## GaAl2P2As (space group I-4m2), +1.5% biaxial strain in the (001) plane
r2SCAN+D3(BJ) results
cell volume per atom: 21 Å³/atom

## BiHgCsF6 (space group #149)
HISS results
computed Eg^dir: 5.761 eV
G_Hill: 6.18 GPa
aggregate Young's modulus Y (VRH): 16.92 GPa
stiffness matrix element C11: 44.21 GPa
stiffness matrix element C12: 35.22 GPa
stiffness matrix element C13: 13.92 GPa

## MgZnGeS4 (space group I-4), -1.2% uniaxial strain along [110]
DD-r2SCANH results
computed Eg^dir: 4.150 eV

## CrGa2S4 (space group P-3m1)
LDA+U results
total magnetic moment per atom: 0.6 Bohr magnetons per atom

## Ag3Te2 (space group #99)
optB88-vdW results
computed band gap: 0.0 eV

## AsNbO4 (space group #88)
DFT (PBEsol) results
remark: without LO-TO splitting
highest optical phonon frequency at Γ: 739 cm-1

## SiGe7 (space group #115), -3% uniaxial strain along [110]
DFT (r2SCAN) results
lowest ω_opt(Γ) (< 0 if imaginary): 73.96 cm-1

## Mg4PbSeTe4 (space group #139)
DFT (r2SCAN) results
cell volume per atom: 27 Å³/atom